Formula  Symmetry  Functional  Remark  E$_{mix}$ (ref. CoPd$_3$Ni$_3$ and CoAu$_3$Ni$_3$, both Imm2) [meV/atom]
Co$_2$Pd$_5$AuNi$_6$  C2  DFT-r2SCAN  doubtful: it includes the strain energy of another functional's geometry  -11.60